DFT results

Formula & Space group & Theory & Heat of formation [eV/atom] \\
\hline
Ba$_7$CaPb$_{16}$ & Pm & r²SCAN & -0.6 \\
ZrMoO$_4$ & I4$_1$/amd & PBEsol & -2.6 \\
Ba$_2$SrSTeSe & Pm & r²SCAN & -2.3 \\
Y$_2$RhGa$_3$ & P6$_3$/mmc & r²SCAN & -0.8 \\